tetragonal NbAs(103) on top of cubic SiGe(110) by r2SCAN+rVV10 (remark: this method failed a lab check: work of separation) → work of separation 1.59 J/m2
trigonal AgScSe2(10-14) on top of orthorhombic SrNb6O16(010) by r2SCAN+rVV10 → work of separation 0.946 J/m2, minimum interfacial distance 1.99 Å, interfacial dipole -0.243 eV
cubic BaMoO3(100) on top of tetragonal Cu2CdSiTe4(001) by r2SCAN+rVV10 (remark: this method failed a lab check: work of separation) → work of separation 0.751 J/m2
P-3m1 HfSe2(0001) on P-3m1 La2O3(0001), fit 2 by r2SCAN+rVV10 → work of separation 0.311 J/m2, minimum interfacial distance 3.05 Å, interfacial dipole 0.0201 eV
cubic PbSe(110) on top of cubic ScPdSb(110) by r2SCAN+rVV10 → work of separation 1.72 J/m2, minimum interfacial distance 2.64 Å, interfacial dipole -0.268 eV
CsCl-type NdHg(110) on top of fcc Au(100), lattice match 4 by r2SCAN+rVV10 → work of separation 2.63 J/m2, minimum interfacial distance 2.80 Å, Φ(NdHg) − Φ(Au) -1.66 eV
α2-Ti3Al(0001) on top of Ruddlesden-Popper Ba2ZrS4(001) by r2SCAN+rVV10 (remark: this method failed a lab check: work of separation) → work of separation 1.78 J/m2
fcc Ag(100) on top of cubic HfPdSn(100) by r2SCAN+rVV10 (remark: this method failed a lab check: work of separation) → work of separation 2.12 J/m2
rhombohedral InSe(0001) on top of cubic PbS(111) by r2SCAN+rVV10 → work of separation 0.270 J/m2, minimum interfacial distance 3.52 Å, interfacial dipole 0.551 eV
cubic SrTiO3(110) on top of orthorhombic CaBr2(010) by r2SCAN+rVV10 → work of separation 0.761 J/m2, minimum interfacial distance 2.20 Å, interfacial dipole -1.12 eV
hexagonal MoN(11-20) on top of marcasite-type CuSe2(010) by r2SCAN+rVV10 → work of separation 2.18 J/m2, minimum interfacial distance 1.95 Å, Φ(MoN) − Φ(CuSe2) -0.861 eV
trigonal La2O2S(0001) on top of cubic BaTe(100), lattice match 2 by r2SCAN+rVV10 → work of separation 0.490 J/m2, minimum interfacial distance 2.73 Å, interfacial dipole -0.337 eV
orthorhombic Te2SO7(010) on top of tetragonal SnO2(101), lattice match 2 by r2SCAN+rVV10 → work of separation 0.364 J/m2, minimum interfacial distance 2.29 Å, interfacial dipole -1.18 eV
cubic Ir(111) on top of CsCl-type NdZn(111) by r2SCAN+rVV10 → work of separation 3.85 J/m2, minimum interfacial distance 2.58 Å, Φ(Ir) − Φ(NdZn) 1.92 eV
D022 NbGa3(101) on top of orthorhombic Al2TiO5(010) by r2SCAN+rVV10 (remark: this method failed a lab check: work of separation) → work of separation 1.11 J/m2
tetragonal MgF2(110) on top of orthorhombic MgB7(011) by r2SCAN+rVV10 → work of separation 1.13 J/m2, minimum interfacial distance 1.99 Å, interfacial dipole 0.671 eV
Pnma BiCuS2(001) on Amm2 BaTiO3(100) by r2SCAN+rVV10 → work of separation 0.572 J/m2, minimum interfacial distance 1.96 Å, interfacial dipole 0.00297 eV
hexagonal Sm(0001) on top of monoclinic TaSb2(001), lattice match 3 by r2SCAN+rVV10 → work of separation 3.22 J/m2, minimum interfacial distance 3.01 Å, Φ(Sm) − Φ(TaSb2) -1.45 eV
α-Ga(001) on top of hexagonal Ti5Si3(0001) by r2SCAN+rVV10 → work of separation 3.43 J/m2, minimum interfacial distance 2.46 Å, Φ(Ga) − Φ(Ti5Si3) 1.32 eV
Cmcm CaPtO3(010) on P-3m1 HfSe2(0001) by r2SCAN+rVV10 → work of separation 0.809 J/m2, minimum interfacial distance 3.03 Å, interfacial dipole -3.04 eV
PbFCl-type LaSF(001) on top of monoclinic As2Te3(100) by r2SCAN+rVV10 → work of separation 0.319 J/m2, minimum interfacial distance 3.38 Å, interfacial dipole 0.349 eV
orthorhombic Li2PdO2(011) on top of tetragonal MgAs4(101) by r2SCAN+rVV10 → work of separation 0.638 J/m2, minimum interfacial distance 1.98 Å, interfacial dipole -1.15 eV
cubic SrSe(100) on top of cubic Si(100) by r2SCAN+rVV10 → work of separation 0.686 J/m2, minimum interfacial distance 2.47 Å, interfacial dipole -1.94 eV
hexagonal Ti2AlC(0001) on top of orthorhombic Ca2Ga2O5(010), lattice match 2 by r2SCAN+rVV10 (remark: this method failed a lab check: work of separation) → work of separation 3.90 J/m2
cubic PbTiO3(110) on top of cubic Ge(110), lattice match 2 by r2SCAN+rVV10 → work of separation 1.50 J/m2, minimum interfacial distance 1.88 Å, interfacial dipole -1.36 eV
P-3m1 BaMg2P2(10-11) on R3c Ag3AsSe3(11-20) by r2SCAN+rVV10 → work of separation 0.869 J/m2, minimum interfacial distance 2.42 Å, interfacial dipole -1.54 eV
tetragonal Ca4Sb2O(001) on top of cubic Ge(100), lattice match 2 by r2SCAN+rVV10 → work of separation 0.903 J/m2, minimum interfacial distance 2.78 Å, interfacial dipole -0.940 eV
Pnma Fe3C(110) on P4/nmm NaMgAs(001) by r2SCAN+rVV10 (remark: this method failed a lab check: work of separation) → work of separation 1.02 J/m2
cubic SrTe(100) on top of cubic BaSnO3(100) by r2SCAN+rVV10 → work of separation 0.890 J/m2, minimum interfacial distance 2.52 Å, interfacial dipole -0.0308 eV
I4/mcm Hf2Ge(101) on I4/mcm Hf2Si(101) by r2SCAN+rVV10 → work of separation 4.92 J/m2, minimum interfacial distance 2.61 Å, Φ(Hf2Ge) − Φ(Hf2Si) 0.0584 eV
GaSe(0001) (P63/mmc) on top of trigonal SrGeTeO6(0001) by r2SCAN+rVV10 → work of separation 0.289 J/m2, minimum interfacial distance 3.16 Å, interfacial dipole 0.513 eV
hexagonal CuS(0001) on top of cubic HfN(100), lattice match 2 by r2SCAN+rVV10 → work of separation 3.77 J/m2, minimum interfacial distance 2.41 Å, Φ(CuS) − Φ(HfN) 1.38 eV